DFT results

SrIn2Ge in P21/m | r²SCAN | formation energy -0.38 eV per atom
Hf4VZn3 in P4/mmm | r²SCAN | sizes of spin moments (with spin-orbit coupling, V) 2.20 μB
trigonal Pa2AsON in P3m1, #156 | r²SCAN | spin polarisation at Fermi level 68 %
TaRhGe in Pnma | r²SCAN | shear modulus 101 GPa | Young's modulus 266 GPa | Poisson ratio 0.31 | density 13 g/cm³ | hydrostatic bulk modulus 236 GPa | universal anisotropy index 0.33
Nb6Zn7 in R-3m | r²SCAN | mean Bader charge (Nb) 0.52 e | mean Bader charge (Zn) -0.44 e
monoclinic (C2H6OS)(CHBr3) in Cc, #9 | r2SCAN+rVV10 | electron effective mass 3.50 electron masses
Tl4SnSe4 in P21/c | r2SCAN+rVV10 | formation energy -0.49 eV per atom
tetragonal Ag4Zn3Ga in P4/mmm, #123 | r²SCAN | width of hyperbolic range 0.00 eV | mean interband ε2 from 800 to 2500 nm 28